Computed values

Cu1 Se3 Th1 Tl1 (space group Cmcm)
functional: r²SCAN+rVV10
5f-projected electron count per Th site in the occupied bands: 0.6
centre of gravity of the occupied Th 5f states with respect to the top of the valence band: -1.41 eV
4p-projected electron count per Se site in the occupied bands: 4.5
centre of gravity of the occupied Se 4p states with respect to the top of the valence band: -2.43 eV

Cu1 Ga4 La5 (space group P4/mmm)
functional: r²SCAN
5d-projected electron count per La site in the occupied bands: 2.2
band center ε_5d − EF of occupied La states: -1.83 eV
4f-projected electron count per La site in the occupied bands: 0.2
band center ε_4f − EF of occupied La states: -1.05 eV
3d-projected electron count per Cu site in the occupied bands: 9.7
band center ε_3d − EF of occupied Cu states: -2.87 eV

Al8 Ba3 Mg3 (space group Immm)
functional: r²SCAN
5p-projected electron count per Ba site in the occupied bands: 5.9
band center ε_5p − EF of occupied Ba states: -13.45 eV
3p-projected electron count per Al site in the occupied bands: 2.6
band center ε_3p − EF of occupied Al states: -2.32 eV

Cu1 La1 P2 Pd1 (space group I-4m2)
functional: r²SCAN
3d-projected electron count per Cu site in the occupied bands: 9.7
band center ε_3d − EF of occupied Cu states: -3.80 eV
3p-projected electron count per P site in the occupied bands: 3.7
band center ε_3p − EF of occupied P states: -4.81 eV

Dy3NiAlS7 (space group P63)
functional: r²SCAN
5d-projected electron count per Dy site in the occupied bands: 1.8
3d-projected electron count per Ni site in the occupied bands: 8.5
centre of gravity of the occupied Ni 3d states with respect to the top of the valence band: -2.24 eV
3p-projected electron count per Al site in the occupied bands: 1.6
3p-projected electron count per S site in the occupied bands: 4.8
centre of gravity of the occupied S 3p states with respect to the top of the valence band: -2.52 eV

MnIr3 (space group I4/mmm)
functional: r²SCAN
3d-projected electron count per Mn site in the occupied bands: 5.6
band center ε_3d − EF of occupied Mn states: -3.03 eV
5d-projected electron count per Ir site in the occupied bands: 7.9
band center ε_5d − EF of occupied Ir states: -3.68 eV

IrTe2 (space group P-3m1)
functional: r²SCAN+rVV10
5d-projected electron count per Ir site in the occupied bands: 8.1
band center ε_5d − EF of occupied Ir states: -2.70 eV
5s-projected electron count per Te site in the occupied bands: 1.8
band center ε_5s − EF of occupied Te states: -11.57 eV
5p-projected electron count per Te site in the occupied bands: 4.0
band center ε_5p − EF of occupied Te states: -3.44 eV

cesium trifluoride (space group R-3m)
functional: r²SCAN
5p-projected electron count per Cs site in the occupied bands: 5.9
centre of gravity of the occupied Cs 5p states with respect to the top of the valence band: -4.01 eV
2p-projected electron count per F site in the occupied bands: 5.3
centre of gravity of the occupied F 2p states with respect to the top of the valence band: -1.42 eV

Ga5 La1 Rh1 (space group P4/mmm)
functional: r²SCAN
4s-projected electron count per Ga site in the occupied bands: 1.1
band center ε_4s − EF of occupied Ga states: -6.23 eV
4p-projected electron count per Ga site in the occupied bands: 1.9
band center ε_4p − EF of occupied Ga states: -3.31 eV

Gd1 Li1 Se2 (space group R-3m)
functional: r²SCAN
5d-projected electron count per Gd site in the occupied bands: 1.8
4f-projected electron count per Gd site in the occupied bands: 7.1
centre of gravity of the occupied Gd 4f states with respect to the top of the valence band: -4.46 eV
4p-projected electron count per Se site in the occupied bands: 4.8
centre of gravity of the occupied Se 4p states with respect to the top of the valence band: -1.78 eV

Ba1 Ga9 Ir2 (space group P6/mmm)
functional: r²SCAN
4p-projected electron count per Ga site in the occupied bands: 2.1
band center ε_4p − EF of occupied Ga states: -3.94 eV

C20H32Ag2N6O6P2 (space group P-1)
functional: r²SCAN+rVV10
4d-projected electron count per Ag site in the occupied bands: 9.8
centre of gravity of the occupied Ag 4d states with respect to the top of the valence band: -2.62 eV
2p-projected electron count per C site in the occupied bands: 2.8
centre of gravity of the occupied C 2p states with respect to the top of the valence band: -5.91 eV
3p-projected electron count per P site in the occupied bands: 2.9
centre of gravity of the occupied P 3p states with respect to the top of the valence band: -3.86 eV

C16H12CuN8 (space group C2/c)
functional: r²SCAN+rVV10
3d-projected electron count per Cu site in the occupied bands: 9.2
centre of gravity of the occupied Cu 3d states with respect to the top of the valence band: -2.08 eV
2p-projected electron count per C site in the occupied bands: 2.7
centre of gravity of the occupied C 2p states with respect to the top of the valence band: -4.90 eV
2p-projected electron count per N site in the occupied bands: 3.8
centre of gravity of the occupied N 2p states with respect to the top of the valence band: -3.95 eV

SrTaO3 (space group P4/mbm)
functional: r²SCAN
5d-projected electron count per Ta site in the occupied bands: 2.9
band center ε_5d − EF of occupied Ta states: -5.99 eV
2p-projected electron count per O site in the occupied bands: 5.1
band center ε_2p − EF of occupied O states: -6.88 eV

Ni9 Sc1 Y2 (space group R-3m)
functional: r²SCAN
4d-projected electron count per Y site in the occupied bands: 2.4
band center ε_4d − EF of occupied Y states: -2.64 eV
3d-projected electron count per Sc site in the occupied bands: 1.8
band center ε_3d − EF of occupied Sc states: -2.41 eV
3d-projected electron count per Ni site in the occupied bands: 8.8
band center ε_3d − EF of occupied Ni states: -2.04 eV

scandium orthophosphate (space group Cmcm)
functional: r²SCAN
3d-projected electron count per Sc site in the occupied bands: 1.1
centre of gravity of the occupied Sc 3d states with respect to the top of the valence band: -3.46 eV
3p-projected electron count per P site in the occupied bands: 1.0
centre of gravity of the occupied P 3p states with respect to the top of the valence band: -5.11 eV
2p-projected electron count per O site in the occupied bands: 5.0
centre of gravity of the occupied O 2p states with respect to the top of the valence band: -2.82 eV

Al1 C1 Cr1 Y2 (space group P4/mmm)
functional: r²SCAN
2p-projected electron count per C site in the occupied bands: 3.4
band center ε_2p − EF of occupied C states: -3.08 eV

Sr2CaP4 (space group Fdd2)
functional: r²SCAN+rVV10
3p-projected electron count per P site in the occupied bands: 4.2
centre of gravity of the occupied P 3p states with respect to the top of the valence band: -2.43 eV

Ca3AgIn12 (space group P4/mmm)
functional: r²SCAN
4d-projected electron count per Ag site in the occupied bands: 9.8
band center ε_4d − EF of occupied Ag states: -5.04 eV
5s-projected electron count per In site in the occupied bands: 1.3
band center ε_5s − EF of occupied In states: -5.02 eV
5p-projected electron count per In site in the occupied bands: 2.1
band center ε_5p − EF of occupied In states: -2.95 eV

Mn4 S2 Se3 (space group C2/m)
functional: r²SCAN
3d-projected electron count per Mn site in the occupied bands: 5.3
band center ε_3d − EF of occupied Mn states: -3.51 eV
4p-projected electron count per Se site in the occupied bands: 4.9
band center ε_4p − EF of occupied Se states: -3.40 eV
3p-projected electron count per S site in the occupied bands: 4.9
band center ε_3p − EF of occupied S states: -3.41 eV

Ga4 Ir1 La1 Rh2 (space group R-3m)
functional: r²SCAN
5d-projected electron count per La site in the occupied bands: 2.1
band center ε_5d − EF of occupied La states: -1.94 eV
4f-projected electron count per La site in the occupied bands: 0.1
band center ε_4f − EF of occupied La states: -1.53 eV
4d-projected electron count per Rh site in the occupied bands: 8.4
band center ε_4d − EF of occupied Rh states: -2.61 eV

Cu5 La5 Ni2 (space group C2/m)
functional: r²SCAN
3d-projected electron count per Cu site in the occupied bands: 9.7
band center ε_3d − EF of occupied Cu states: -3.18 eV

Sc8C3OSe4 (space group R-3m)
functional: r²SCAN
4p-projected electron count per Se site in the occupied bands: 4.7
band center ε_4p − EF of occupied Se states: -4.38 eV

Al1 La2 Mg1 N1 (space group P4/mmm)
functional: r²SCAN
5d-projected electron count per La site in the occupied bands: 2.0
band center ε_5d − EF of occupied La states: -2.04 eV
4f-projected electron count per La site in the occupied bands: 0.2
band center ε_4f − EF of occupied La states: -1.74 eV
3p-projected electron count per Al site in the occupied bands: 2.4
band center ε_3p − EF of occupied Al states: -1.07 eV

BaAg(SeO4)2 (space group P-1)
functional: r²SCAN
2p-projected electron count per O site in the occupied bands: 4.9
centre of gravity of the occupied O 2p states with respect to the top of the valence band: -2.77 eV

Al1 Sc1 Y2 (space group P4/mmm)
functional: r²SCAN
4d-projected electron count per Y site in the occupied bands: 2.2
band center ε_4d − EF of occupied Y states: -1.25 eV
3d-projected electron count per Sc site in the occupied bands: 1.7
band center ε_3d − EF of occupied Sc states: -0.88 eV
3p-projected electron count per Al site in the occupied bands: 2.6
band center ε_3p − EF of occupied Al states: -1.64 eV

Ga1 Pd4 (space group Fdd2)
functional: r²SCAN
4d-projected electron count per Pd site in the occupied bands: 9.3
band center ε_4d − EF of occupied Pd states: -2.66 eV
4s-projected electron count per Ga site in the occupied bands: 1.2
band center ε_4s − EF of occupied Ga states: -7.01 eV
4p-projected electron count per Ga site in the occupied bands: 2.0
band center ε_4p − EF of occupied Ga states: -3.78 eV

Al2 B1 Fe2 Y1 (space group P4/mmm)
functional: r²SCAN
2p-projected electron count per B site in the occupied bands: 2.6
band center ε_2p − EF of occupied B states: -3.43 eV

Cu1 In1 S4 Sc2 (space group Cmcm)
functional: r²SCAN
3d-projected electron count per Cu site in the occupied bands: 9.7
centre of gravity of the occupied Cu 3d states with respect to the top of the valence band: -2.94 eV
3d-projected electron count per Sc site in the occupied bands: 1.6
5s-projected electron count per In site in the occupied bands: 1.8
centre of gravity of the occupied In 5s states with respect to the top of the valence band: -3.23 eV
5p-projected electron count per In site in the occupied bands: 1.0

Be1 Br4 In1 Na1 (space group P2_1/m)
functional: r²SCAN+rVV10
5s-projected electron count per In site in the occupied bands: 1.9
centre of gravity of the occupied In 5s states with respect to the top of the valence band: -2.10 eV
5p-projected electron count per In site in the occupied bands: 0.7
4p-projected electron count per Br site in the occupied bands: 5.4
centre of gravity of the occupied Br 4p states with respect to the top of the valence band: -2.24 eV

Ti4IrC2 (space group Cmcm)
functional: r²SCAN
3d-projected electron count per Ti site in the occupied bands: 2.8
band center ε_3d − EF of occupied Ti states: -2.31 eV
5d-projected electron count per Ir site in the occupied bands: 7.9
band center ε_5d − EF of occupied Ir states: -3.30 eV
2p-projected electron count per C site in the occupied bands: 3.4
band center ε_2p − EF of occupied C states: -3.10 eV

Ba3 Hf2 O9 Ti1 (space group P-3m1)
functional: r²SCAN
2p-projected electron count per O site in the occupied bands: 5.1
centre of gravity of the occupied O 2p states with respect to the top of the valence band: -1.83 eV